First-principles data

Formula & Symmetry & Functional & Density of states within about 0.2 eV of the Fermi level [states/eV per atom] \\
\hline
CaCuAl4Ge2 & R-3m & BEEF-vdW & 0.210 \\